Calculated properties

[r²SCAN] Ni2Si [Pnma], Cu migration by the vacancy mechanism, on Ni's site, paired with a vacancy of Ni, axes b < a < c: Bader atomic charge of copper in the transition-state configuration = -0.17 e, magnetic moment of Cu at the transition state = 0 μB, saddle-point relaxation volume = 0.7 Å^3, minimum Cu-Si distance at the transition state = 2.19 Å, minimum Cu-Ni distance at the transition state = 2.31 Å
[r2SCAN on r2SCAN+rVV10 geometries] bare Cu(111), surface Cu atom (bonded to 9 Cu, and to C of the adsorbate; 0.1 Å above the adsorbate-free surface's top heavy atom; one of 3 alike) beside reacted CdMe2 (split into CH3Cd (on Cu) and CH3 (on Cu)), coverage 1.14 per nm² (remark: other products may be lower): ground-state partial charge on Cu from Bader analysis = 0.12 e, Q_Bader of Cu (final state, incl. core-hole charge) = 0.62 e, range of initial-state Cu 2p3/2 core-level shifts among like atoms (max − min) = 0.07 eV
[r2SCAN on r2SCAN+rVV10 geometries] bare (111) face of Cu₂O, surface Cu atom (bonded to O; 2.8 Å below the adsorbate-free surface's top heavy atom) beside reacted Si2Cl6 (split into Cl4Si2 (on Cu and O) and 2 × Cl (on Cu)), coverage 0.81 per nm² (remark: another termination may be more stable; the surface is metastable, as it has a lower form; other products may be lower): ground-state partial charge on Cu from Bader analysis = 0.28 e